DFT results

## gaseous YCl2, name: yttrium dichloride
ωB97X-D3(BJ) results
Y-Cl distance (center to ligand): 2.420 Å
Cl-Y-Cl angle: 128 degrees

## Ge(111), with one H on each top Ge atom, etch step (*Ge)3GeH + HBr(g) → (*Ge)3GeBr + H2(g) (HBr replacing H), 1.25 nm² cell
HSE06-D3(BJ)//r²SCAN+rVV10 results
remark: not checked against measurements
adsorption energy before reaction (negative if bound): -0.21 eV
reaction energy (from the separated reactants to the separated products): -0.94 eV
reaction energy (from the separated reactants to the adsorbed products, before desorption): -1.00 eV
desorption energy of the gaseous product: 0.06 eV